- WTaTe4 (P-6m2): r2SCAN+rVV10 density of states within about 0.4 eV of the Fermi energy 0.410 states/eV per atom
- MgCdCuO3 (Cm): GGA-PBEsol density of states within about 0.4 eV of the Fermi energy 0.416 states/eV per atom, degree of spin polarisation around E_F -30.76 %, maximum local spin moment 0.453 μB
- Ti4PtNi3Si4 (Pm): r2SCAN+rVV10 density of states within about 0.4 eV of the Fermi energy 0.454 states/eV per atom
- pyrite-type PtSb2 (Pa-3): TPSS density of states within about 0.4 eV of the Fermi energy 0.189 states/eV per atom